DFT results

Task: estimate the r²SCAN result for cleavage fracture on (0001) planes in AlTi2C (P6_3/mmc) (MAX phase, cleaved between atomic planes 2.28 Å apart, Ti-terminated on one side and Al-terminated on the other) (remark: r2SCAN probably overstates the clean faces' magnetism).
Answer: energy per unit area to pull the two half-crystals rigidly apart by 1.05 Å 2.184 J m⁻², energy per unit area to pull the two half-crystals rigidly apart by 1.4 Å 2.952 J m⁻², energy per unit area to pull the two half-crystals rigidly apart by 1.9 Å 3.456 J m⁻², energy per unit area to pull the two half-crystals rigidly apart by 2.6 Å 3.759 J m⁻², energy per unit area to pull the two half-crystals rigidly apart by 3.6 Å 3.900 J m⁻² and rigid separation energy in the large-separation limit 3.949 J m⁻²

Task: estimate the GGA-PBEsol result for cleavage through a sheet of P on Fe sites in the (100) plane of Fe (Im-3m) (3.22 P per nm² or 1 per 4 primitive cells of the plane, neutral cell, cut between atomic planes 1.39 Å apart).
Answer: energy per unit area to pull the two half-crystals rigidly apart by 0.25 Å 0.393 J m⁻², energy per unit area to pull the two half-crystals rigidly apart by 0.45 Å 1.044 J m⁻², energy per unit area to pull the two half-crystals rigidly apart by 0.6 Å 1.604 J m⁻², energy per unit area to pull the two half-crystals rigidly apart by 0.65 Å 1.792 J m⁻², energy per unit area to pull the two half-crystals rigidly apart by 0.9 Å 2.699 J m⁻² and energy per unit area to pull the two half-crystals rigidly apart by 1.4 Å 3.986 J m⁻²

Q: What does r²SCAN give for cleavage fracture on (001) planes in RuO2 (ruthenium oxide) (P4_2/mnm) (rutile-type, interlayer spacing 1.55 Å at the cleavage plane, Ru and O in the top layer of each surface) (remark: alternating moments, which are left out, would lower it)?
A: The energy per unit area to pull the two half-crystals rigidly apart by 1.05 Å is 3.734 J m⁻², the energy per unit area to pull the two half-crystals rigidly apart by 1.4 Å is 4.387 J m⁻², the energy per unit area to pull the two half-crystals rigidly apart by 1.9 Å is 4.857 J m⁻², the energy per unit area to pull the two half-crystals rigidly apart by 2.6 Å is 5.112 J m⁻², the energy per unit area to pull the two half-crystals rigidly apart by 3.6 Å is 5.211 J m⁻² and the rigid separation energy in the large-separation limit is 5.233 J m⁻².

Task: estimate the r²SCAN result for cleavage fracture on (10-10) planes in SiO2 (silicon dioxide) (P3_121) (low quartz, separated between planes spaced 0.61 Å, outermost atoms Si on one surface and O on the other).
Answer: energy per unit area to pull the two half-crystals rigidly apart by 0.15 Å 0.188 J m⁻², energy per unit area to pull the two half-crystals rigidly apart by 0.3 Å 0.683 J m⁻², energy per unit area to pull the two half-crystals rigidly apart by 0.45 Å 1.381 J m⁻², energy per unit area to pull the two half-crystals rigidly apart by 0.6 Å 2.198 J m⁻², energy per unit area to pull the two half-crystals rigidly apart by 0.72 Å 2.889 J m⁻² and energy per unit area to pull the two half-crystals rigidly apart by 0.8 Å 3.351 J m⁻²

Task: estimate the r²SCAN result for cleavage on the (0001) plane of CrSi2 (P6222) (C40 structure, cut between atomic planes 2.10 Å apart, with Cr and Si outermost on both sides).
Answer: energy per unit area to pull the two half-crystals rigidly apart by 0.15 Å 0.190 J m⁻², energy per unit area to pull the two half-crystals rigidly apart by 0.3 Å 0.628 J m⁻², energy per unit area to pull the two half-crystals rigidly apart by 0.45 Å 1.173 J m⁻², energy per unit area to pull the two half-crystals rigidly apart by 0.6 Å 1.731 J m⁻², energy per unit area to pull the two half-crystals rigidly apart by 0.8 Å 2.393 J m⁻² and energy per unit area to pull the two half-crystals rigidly apart by 1.05 Å 3.009 J m⁻²

Task: estimate the r²SCAN result for cleavage on the (111) plane of AlSb (F-43m) (cut between atomic planes 2.67 Å apart, with Al outermost on one side and Sb on the other).
Answer: energy per unit area to pull the two half-crystals rigidly apart by 0.15 Å 0.055 J m⁻², energy per unit area to pull the two half-crystals rigidly apart by 0.3 Å 0.187 J m⁻², energy per unit area to pull the two half-crystals rigidly apart by 0.45 Å 0.359 J m⁻², energy per unit area to pull the two half-crystals rigidly apart by 0.6 Å 0.550 J m⁻², energy per unit area to pull the two half-crystals rigidly apart by 0.66 Å 0.629 J m⁻² and energy per unit area to pull the two half-crystals rigidly apart by 0.8 Å 0.811 J m⁻²

Task: estimate the r²SCAN result for (100) cleavage with Cu replacing Ti atoms at the fracture plane in TiN (titanium mononitride) (Fm-3m) (Cu sheet, 2.79 per nm² or 1 per 4 primitive cells of the plane, charge-balanced cell, separation between atomic planes 2.12 Å apart, outermost atoms Ti and N on either side).
Answer: energy per unit area to pull the two half-crystals rigidly apart by 0.25 Å 0.432 J m⁻², energy per unit area to pull the two half-crystals rigidly apart by 0.38 Å 0.803 J m⁻², energy per unit area to pull the two half-crystals rigidly apart by 0.45 Å 1.009 J m⁻², energy per unit area to pull the two half-crystals rigidly apart by 0.65 Å 1.558 J m⁻², energy per unit area to pull the two half-crystals rigidly apart by 0.9 Å 2.118 J m⁻² and energy per unit area to pull the two half-crystals rigidly apart by 1.4 Å 2.778 J m⁻²

Q: What does r²SCAN give for cleavage through a sheet of Ca on Mo sites in the (100) plane of Mo (Im-3m) (2.52 Ca per nm² or 1 per 4 primitive cells of the plane, neutral cell, cut between atomic planes 1.58 Å apart) (remark: r2SCAN probably overstates the clean faces' magnetism)?
A: The energy per unit area to pull the two half-crystals rigidly apart by 0.25 Å is 0.399 J m⁻², the energy per unit area to pull the two half-crystals rigidly apart by 0.45 Å is 1.001 J m⁻², the energy per unit area to pull the two half-crystals rigidly apart by 0.65 Å is 1.686 J m⁻², the energy per unit area to pull the two half-crystals rigidly apart by 0.9 Å is 2.527 J m⁻², the energy per unit area to pull the two half-crystals rigidly apart by 1.4 Å is 3.857 J m⁻² and the energy per unit area to pull the two half-crystals rigidly apart by 2.2 Å is 5.088 J m⁻².

Task: estimate the r²SCAN result for cleavage fracture on (210) planes in SrO (strontia) (Fm-3m) (cleavage across an interplanar gap of 1.15 Å, exposing Sr and O atoms on each side).
Answer: energy per unit area to pull the two half-crystals rigidly apart by 1.4 Å 1.524 J m⁻², energy per unit area to pull the two half-crystals rigidly apart by 1.9 Å 1.888 J m⁻², energy per unit area to pull the two half-crystals rigidly apart by 2.6 Å 2.169 J m⁻², energy per unit area to pull the two half-crystals rigidly apart by 3.6 Å 2.325 J m⁻² and rigid separation energy in the large-separation limit 2.386 J m⁻²

Task: estimate the r²SCAN result for cleavage fracture on (001) planes in PdSi (palladium monosilicide) (Pnma) (structure type: MnP, cell edges: b < a < c, plane spacing at cut: 0.89 Å, termination: Si (both sides)).
Answer: energy per unit area to pull the two half-crystals rigidly apart by 0.15 Å 0.114 J m⁻², energy per unit area to pull the two half-crystals rigidly apart by 0.3 Å 0.377 J m⁻², energy per unit area to pull the two half-crystals rigidly apart by 0.45 Å 0.715 J m⁻², energy per unit area to pull the two half-crystals rigidly apart by 0.55 Å 0.955 J m⁻², energy per unit area to pull the two half-crystals rigidly apart by 0.6 Å 1.075 J m⁻² and energy per unit area to pull the two half-crystals rigidly apart by 0.8 Å 1.541 J m⁻²

Q: What does r²SCAN give for brittle cleavage on a (111) plane containing an interstitial boron layer in Ir (iridium) (Fm-3m) (Γ_B = 3.91 nm⁻² (1 per 4 primitive 2D cells), cell charge q = 0, cleaved between atomic planes spaced by 2.22 Å)?
A: The rigid separation energy in the large-separation limit is 4.517 J m⁻².

Q: What does r²SCAN give for cleavage through a sheet of Ca on Rh sites in the (111) plane of Rh (Fm-3m) (4.0 Ca per nm² or 1 per 4 primitive cells of the plane, neutral cell, cut between atomic planes 2.19 Å apart) (remark: r2SCAN probably overstates the clean faces' magnetism)?
A: The energy per unit area to pull the two half-crystals rigidly apart by 2.2 Å is 3.729 J m⁻² and the rigid separation energy in the large-separation limit is 4.077 J m⁻².